r2SCAN+rVV10 run on TiPd₆Bi [P4/mmm, no. 123] finished: elongation of the equilibrium shape = 1, flatness of the equilibrium shape = 1.23, share of the equilibrium shape on its main form of face = 42 %, mean surface energy of the equilibrium shape = 1.636 J/m², formation energy of a 5 nm particle = -0.242 eV per atom, sphericity of the equilibrium shape = 0.94
r2SCAN meta-GGA run on Mg7Hf2Ni2 [Cmmm] finished: formation energy = -0.15 eV/atom